| Compound | Symmetry | System | Method | Remark | Result |
|---|---|---|---|---|---|
| GaCdSbSe | R3m | missing Cd atom | r2SCAN+rVV10 with HSE06 band edges | further charges may be stable | E(−/2−) - E_VBM 0.39 eV; E_CBM - E(−/2−) 0.57 eV |
| Al2PbO4 | Ama2 | (120) face, terminated by half a plane of O, with O and Al beneath, from the bulk band edges | HSE06 | - | ionisation energy 7.48 eV |
| AlCuTeS | Cc | Ni on the Cu site, at the defect's most favorable μ limit | r2SCAN with HSE06 band edges | - | formation energy ΔEf with the Fermi level at the center of the bandgap 0.69 eV |
| SrC2O2N2 | R3c | missing O atom, Wyckoff site 18b, x = 0.17, y = 0.42, z = 0.54, at equilibrium with the host's decomposition phases | r2SCAN with HSE06 band edges | further charges may be stable | E_form at the VBM (q = +2) -0.63 eV; E_form at the VBM (q = +1) -0.10 eV; E_form at the VBM (q = 0) 1.98 eV; E_form at the VBM (q = -1) 6.81 eV; E_form at the VBM (q = -2) 11.87 eV |
| Fe2SrP2 | I4/mmm | (101) face, P-terminated, with Fe beneath | r²SCAN | - | μ_loc (topmost Fe atoms) 2.55 μ_B |
| brownmillerite-type GaFeCa2O5 | - | (010) face, terminated by half a plane of O, with Ca beneath, from the bulk band edges | r2SCAN+U | - | CBM depth below vacuum 2.39 eV |
| hexagonal WSi2 | P6222 | (10-11) face, terminated by 2 Si, with Si beneath, from the bulk band edges | r²SCAN | - | CBM depth below vacuum 4.45 eV |
| Sr3Se2S | P-3m1 | (10-10) face, terminated by Sr (out of SrSe), with Se (out of SrSe) and SrS beneath, from the bulk band edges | HSE06 | - | ionisation energy 3.18 eV |
| LaAlO3 | Cmcm | Mg on Al's site, site 4c at 0 0.41 0.25 | r2SCAN with HSE06 band edges | further charges may be stable | zero-phonon energy for electron capture at a centre of charge 0 4.79 eV; relaxation energy for electron capture in charge state 0 1.19 eV; mean energy of the phonons coupled to electron capture by a center of charge 0 50 meV; lower bound on the electron–phonon coupling strength (Huang–Rhys S) for electron capture at defect charge 0 23.9; classical CC-diagram barrier to nonradiative electron trapping by a defect of charge 0 2.72 eV; Eem (radiative e⁻ capture, initial charge 0) 3.60 eV |
| Al3Pd2RhZr3 | P-62m | (0001) face, Zr3Rh-terminated, with Pd2Al3 beneath and, on the other side, Pd2Al3-terminated, with Zr3Rh beneath | r²SCAN | - | surface energy γ̄ (mean of top and bottom surfaces) 1.98 J/m^2; mean surface stress (fxx + fyy)/2 (tension positive) 1.8 N/m |
| BaGaBO3F2 | P63/m | K on the Ba site | r2SCAN with HSE06 band edges | further charges may be stable | full width at half maximum of the emission band at 300 K for electron capture at charge 0 0.86 eV |
| columbite-type NiV2O6 | Pbcn | (110) surface, ending in O over O and NiV | r2SCAN+U | - | μ_loc (topmost Ni atoms) 1.63 μ_B |